near-interfacial C_i defect in the SiO2-on-4H-SiC(1-100) structure, 0.9 Å into the 4H-SiC from interface 1, bonded to 3 C at charge +2, bonded to 3 C + 1 Si at charge -4 by HSE06 (remark: one site in one model; one charge is only metastable; includes a wider rearrangement of the stack; the defect moves or rebonds away from this site; not converged with the cell's size; an unsure charge correction; this method missed its lab check) → vertical transition level for charge -3 to -4 above the VBM of 4H-SiC 3.72 eV, E_relax after vertical transition (-3 → -4) 0.57 eV, vertical transition level for charge -4 to -3 above the VBM of 4H-SiC 2.55 eV, E_relax after vertical transition (-4 → -3) 0.60 eV, ΔQ between the relaxed geometries of charge states -3 and -4 1.4 amu^½ Å